With DFT-r2SCAN, we obtain for He at an interstitial site (He_i) in β-MoMgO4 (C2/m) a binding energy of a single interstitial He atom of -0.22 eV, an effective volume of one added helium atom of 0.8 Å³ and a change in total magnetic moment of the cell on adding one He atom of 0.00 μ_B.

Calculations on W4O11Te2 (I4/mmm) with DFT-r2SCAN yield a calculated density of 7.13 g cm⁻³, a formation energy ΔEcp relative to the most competing phases of 101 meV/atom, an energy of cohesion of 5.91 eV atom⁻¹ and an electronic density of states at the Fermi level N(EF) of 0.20 per eV per atom.

With DFT-r2SCAN, we obtain for the (10-11) surface of Pd4GaAl3 (R3) (slab: large) a meta-GGA (r2SCAN) adsorption energy for *C of 3.85 eV, a ΔE_CH3* (r2SCAN) of 0.57 eV and a r2SCAN adsorption energy of C relative to that of CH3 of 3.27 eV.

Calculations on a (10-1)-oriented surface of W3TaB4 (Pm) with DFT-r2SCAN yield a surface energy γ of 3.08 J/m2.

With DFT-r2SCAN, we obtain for H at an interstitial site (H_i) in NiTbB (P4/nmm) (remark: 4f moments left out) a change in total magnetic moment of the cell on adding one H atom of -0.13 μ_B.

Calculations on Ca12Te4O25 (P1) with DFT-r2SCAN yield a self-trapping energy for holes of 1.20 eV and an ε_STH − ε_VBM of 2.49 eV.

With DFT-r2SCAN, we obtain for MgCdTe2 (I-42d) a calculated density of 4.72 g cm⁻³ and an energy of cohesion of 2.64 eV atom⁻¹.

In the lab, CuBr (cubic, F-43m) shows a formation enthalpy of -105 kJ/mol. Calculations on CuBr (Pnma) with HSE06+D3 yield an enthalpy of formation of -0.37 eV atom⁻¹.

Calculations on K6MgTa2P6O24 (P-3) with DFT-HSE06 yield a computed band gap of 5.28 eV.

Calculations on the (111) surface of Ta2NiRh2Ir3 (P-4m2) (no spin) with DFT-r2SCAN yield a work function φ of 4.63 eV.

Calculations on PtTb6Br10 (P-1) with r2SCAN+rVV10 (remark: 4f levels left out) yield a computed band gap of 0.75 eV.

With DFT-PBEsol, we obtain for Cu3Fe2Ta (P6/mmm) a calculated density of 10.58 g cm⁻³, a formation energy ΔEcp relative to the most competing phases of 372 meV/atom and an electronic density of states at the Fermi level N(EF) of 0.80 per eV per atom.

Calculations on Zn15Mg16KTe31Br (Cm) with HSEsol yield a computed band gap of 2.32 eV.

With DFT-r2SCAN, we obtain for Zr8C5O4 (P2_1/m) a net magnetization of 0.00 μ_B/atom.

Calculations on Ca2HfO4 (P-62m) with DFT-HSE06 yield a computed Eg (direct) of 4.76 eV.

With DFT-r2SCAN, we obtain for ordered Zr0.25Ti0.75O2 (P2/c) a net magnetization of 0.00 μ_B/atom.